Simulation summary

Q: What does r²SCAN-D4/SMD//B3LYP-D4 with no outer waters give for the aqueous conversion of [SnCl(H2O)3]⁺ (seesaw, singlet) to [SnCl(H2O)4]⁺ (square pyramidal, singlet) (reaction balanced with liquid water) (remark: not checked against measurements)?
A: The standard Gibbs energy change at 25 °C is 10.4 kJ/mol.

Q: What does PBE0-D3(BJ)/SMD//B3LYP-D4 with no outer waters give for the aqueous conversion of [In(C3H2O4)(H2O)4]⁺ (octahedral, singlet, ligand bound by 2 carboxyl O) to [In(C3H3O4)(OH)(H2O)4]⁺ (octahedral, singlet, ligand bound by 1 carboxyl O, protonated at carboxyl O) (balanced by liquid water; ligand, in any protonation state: malonate) (remark: not checked against measurements)?
A: The standard Gibbs energy change at 25 °C is 14.7 kJ/mol.

Q: What does ωB97M-V/SMD//B3LYP-D4 with no outer waters give for the aqueous conversion of [Cu(HSO4)(H2O)3] (distorted seesaw, singlet, ligand bound by 1 sulfuryl O, protonated at sulfuryl O) to [Cu(HSO4)(H2O)] (linear, singlet, ligand bound by 1 sulfuryl O, protonated at sulfuryl O) (balanced by liquid water; ligand, in any protonation state: sulfate) (remark: not checked against measurements)?
A: The standard Gibbs energy change at 25 °C is 3.6 kJ/mol.

Task: estimate the r²SCAN-D4/SMD//B3LYP-D4 with no outer waters result for the aqueous conversion of [Pb(H2O)6]²⁺ (distorted pentagonal pyramidal, singlet) to [Pb(H2O)5]²⁺ (square pyramidal, singlet) (balanced by liquid water) (remark: not checked against measurements).
Answer: standard Gibbs energy change at 25 °C -2.1 kJ/mol

Task: estimate the PBE0-D3(BJ)/SMD//B3LYP-D4 with no outer waters result for the aqueous conversion of [SrCl(H2O)7]⁺ (square antiprismatic, singlet) to [SrCl(H2O)5]⁺ (octahedral, singlet) (reaction balanced with liquid water) (remark: not checked against measurements).
Answer: standard Gibbs energy change at 25 °C 1.7 kJ/mol

Q: What does LC-ωPBE-D3(BJ)/SMD//B3LYP-D4 with no outer waters give for the aqueous conversion of [Zr(C2H3O2)(OH)(H2O)6]²⁺ (dodecahedral, singlet, ligand bound by 1 carboxyl O) to [Zr(C2H3O2)(OH)(H2O)5]²⁺ (dodecahedral, singlet, ligand bound by 2 carboxyl O) (balanced by liquid water; ligand, in any protonation state: acetate) (remark: not checked against measurements)?
A: The standard Gibbs energy change at 25 °C is -22.6 kJ/mol.

Task: estimate the r²SCAN-D4/SMD//B3LYP-D4 with no outer waters result for the aqueous conversion of [Sc(C2H5O7P2)(OH)(H2O)3]⁻ (distorted octahedral, singlet, ligand bound by 2 phosphoryl O, protonated at alcohol O and phosphoryl O) to [Sc(C2H5O7P2)(OH)(H2O)2]⁻ (octahedral, singlet, ligand bound by 3 phosphoryl O, protonated at alcohol O and phosphoryl O) (balanced by liquid water; ligand, in any protonation state: 1-hydroxyethane-1,1-diphosphonate) (remark: not checked against measurements).
Answer: standard Gibbs energy change at 25 °C 14.3 kJ/mol

Q: What does ωB97M-V/SMD//B3LYP-D4 with 12 explicit outer waters and a learned potential's vibrations give for the aqueous conversion of [MoO2(C6H5O2)(OH)(H2O)] (octahedral, singlet, ligand bound by 1 phenolic O and 1 phenolic OH, protonated at coordinated phenolic O) to [MoO2(C6H5O2)(OH)(H2O)2] (octahedral, singlet, ligand bound by 1 phenolic O, protonated at phenolic O) (balanced by liquid water; ligand, in any protonation state: catecholate) (remark: not checked against measurements; unsure by about 10 kJ/mol)?
A: The standard Gibbs energy change at 25 °C is 37.0 kJ/mol.

Task: estimate the LC-ωPBE-D3(BJ)/SMD//B3LYP-D4 with no outer waters result for the aqueous conversion of [ReO2Cl2(OH)(H2O)] (distorted octahedral, singlet) to [ReO2Cl2(OH)] (trigonal bipyramidal, singlet) (balanced by liquid water) (remark: not checked against measurements).
Answer: standard Gibbs energy change at 25 °C 19.6 kJ/mol

Q: What does LC-ωPBE-D3(BJ)/SMD//B3LYP-D4 with no outer waters give for the aqueous conversion of [VOF3(H2O)2] (distorted octahedral, singlet) to [VOF3(H2O)] (square pyramidal, singlet) (balanced by liquid water) (remark: not checked against measurements)?
A: The standard Gibbs energy change at 25 °C is -3.5 kJ/mol.

Task: estimate the r²SCAN-D4/SMD//B3LYP-D4 with no outer waters result for the aqueous conversion of [Fe(NO2)(H2O)5]²⁺ (pentagonal bipyramidal, sextet, ligand bound by 2 O) to [Fe(NO2)(H2O)4]²⁺ (octahedral, sextet, ligand bound by 2 O) (balanced by liquid water; ligand, in any protonation state: nitrite) (remark: not checked against measurements).
Answer: standard Gibbs energy change at 25 °C 20.3 kJ/mol

Q: What does LC-ωPBE-D3(BJ)/SMD//B3LYP-D4 with no outer waters give for the aqueous conversion of [Y(C3H2O4)(H2O)5]⁺ (capped trigonal prismatic, singlet, ligand bound by 2 carboxyl O) to [Y(C3H2O4)(H2O)7]⁺ (square antiprismatic, singlet, ligand bound by 1 carboxyl O) (balanced by liquid water; ligand, in any protonation state: malonate) (remark: not checked against measurements)?
A: The standard Gibbs energy change at 25 °C is 23.4 kJ/mol.

Q: What does PBE0-D3(BJ)/SMD//B3LYP-D4 with no outer waters give for the aqueous conversion of [Ni(NO3)3(H2O)3]⁻ (octahedral, triplet, ligand bound by 3 O) to [Ni(NO3)3(H2O)2]⁻ (octahedral, triplet, ligand bound by 4 O) (balanced by liquid water; ligand, in any protonation state: nitrate) (remark: not checked against measurements)?
A: The standard Gibbs energy change at 25 °C is 2.4 kJ/mol.

Q: What does ωB97M-V/SMD//B3LYP-D4 with no outer waters give for the aqueous conversion of [In(C2F3O2)(H2O)5]²⁺ (octahedral, singlet, ligand bound by 1 carboxyl O) to [In(C2F3O2)(H2O)6]²⁺ (pentagonal bipyramidal, singlet, ligand bound by 1 carboxyl O) (balanced by liquid water; ligand, in any protonation state: trifluoroacetate) (remark: not checked against measurements)?
A: The standard Gibbs energy change at 25 °C is 16.1 kJ/mol.

Task: estimate the ωB97M-V/SMD//B3LYP-D4 with no outer waters result for the aqueous conversion of [BiCl(OH)(H2O)4]⁺ (pentagonal pyramidal, singlet) to [BiCl(OH)(H2O)3]⁺ (square pyramidal, singlet) (reaction balanced with liquid water) (remark: not checked against measurements).
Answer: standard Gibbs energy change at 25 °C -8.0 kJ/mol

Q: What does r²SCAN-D4/SMD//B3LYP-D4 with no outer waters give for the aqueous conversion of [In(NH3)4(H2O)2]³⁺ (octahedral, singlet) to [In(NH3)4(H2O)]³⁺ (trigonal bipyramidal, singlet) (balanced by liquid water) (remark: not checked against measurements)?
A: The standard Gibbs energy change at 25 °C is 25.8 kJ/mol.

Task: estimate the PBE0-D3(BJ)/SMD//B3LYP-D4 with no outer waters result for the aqueous conversion of [Zn(C2H3O3)(H2O)4]⁺ (octahedral, singlet, ligand bound by 1 alcohol OH and 1 carboxyl O, protonated at coordinated alcohol O) to [Zn(C2H3O3)(H2O)5]⁺ (octahedral, singlet, ligand bound by 1 carboxyl O, protonated at alcohol O) (balanced by liquid water; ligand, in any protonation state: glycolate) (remark: not checked against measurements).
Answer: standard Gibbs energy change at 25 °C 3.8 kJ/mol

Task: estimate the r²SCAN-D4/SMD//B3LYP-D4 with no outer waters result for the aqueous conversion of [Ru(C3H6NO2)(H2O)4]²⁺ (octahedral, doublet, ligand bound by 1 amine N and 1 carboxyl O) to [Ru(C3H7NO2)(OH)(H2O)3]²⁺ (octahedral, doublet, ligand bound by 1 amine N and 1 carboxyl O, protonated at carboxyl O) (balanced by liquid water; ligand, in any protonation state: β-alaninate) (remark: not checked against measurements).
Answer: standard Gibbs energy change at 25 °C 2.6 kJ/mol

Q: What does ωB97M-V/SMD//B3LYP-D4 with no outer waters give for the aqueous conversion of [Co(C10H12N2O8)(H2O)]²⁻ (capped trigonal prismatic, quartet, ligand bound by 2 amine N and 4 carboxyl O) to [Co(C10H12N2O8)(H2O)]²⁻ (octahedral, quartet, ligand bound by 2 amine N and 3 carboxyl O) (ligand, in any protonation state: ethylenediaminetetraacetate) (remark: not checked against measurements)?
A: The standard Gibbs energy change at 25 °C is 3.2 kJ/mol.

Task: estimate the PBE0-D3(BJ)/SMD//B3LYP-D4 with no outer waters result for the aqueous conversion of [Al(HSO3)(OH)(H2O)4]⁺ (octahedral, singlet, ligand bound by 1 O, protonated at O) to [Al(SO3)(H2O)4]⁺ (octahedral, singlet, ligand bound by 2 O) (balanced by liquid water; ligand, in any protonation state: sulfite) (remark: not checked against measurements).
Answer: standard Gibbs energy change at 25 °C 7.3 kJ/mol

Q: What does r²SCAN-D4/SMD//B3LYP-D4 with no outer waters give for the reaction [ZrBr(OH)₃(H₂O)₂] (distorted octahedral, S = 0) → [ZrBr(OH)₃(H₂O)] (trigonal bipyramidal, S = 0) in water (reaction balanced with liquid water) (remark: not checked against measurements)?
A: The standard Gibbs energy change at 25 °C is 26.2 kJ/mol.

Task: estimate the LC-ωPBE-D3(BJ)/SMD//B3LYP-D4 with no outer waters result for the aqueous conversion of [In(HCO3)(OH)(H2O)4]⁺ (octahedral, singlet, ligand bound by 1 O, protonated at O) to [In(CO3)(H2O)4]⁺ (octahedral, singlet, ligand bound by 2 O) (balanced by liquid water; ligand, in any protonation state: carbonate) (remark: not checked against measurements).
Answer: standard Gibbs energy change at 25 °C 13.0 kJ/mol

Task: estimate the PBE0-D3(BJ)/SMD//B3LYP-D4 with no outer waters result for the aqueous conversion of [ZnCl3(H2O)]⁻ (tetrahedral, singlet) to [ZnCl3(H2O)2]⁻ (trigonal bipyramidal, singlet) (balanced by liquid water) (remark: not checked against measurements).
Answer: standard Gibbs energy change at 25 °C 20.6 kJ/mol

Q: What does LC-ωPBE-D3(BJ)/SMD//B3LYP-D4 with no outer waters give for the aqueous conversion of [Cu(C7H4O3)(H2O)4] (octahedral, doublet, ligand bound by 1 carboxyl O and 1 phenolic O) to [Cu(C7H4O3)(H2O)3] (square pyramidal, doublet, ligand bound by 1 carboxyl O and 1 phenolic O) (balanced by liquid water; ligand, in any protonation state: salicylate) (remark: not checked against measurements)?
A: The standard Gibbs energy change at 25 °C is -10.1 kJ/mol.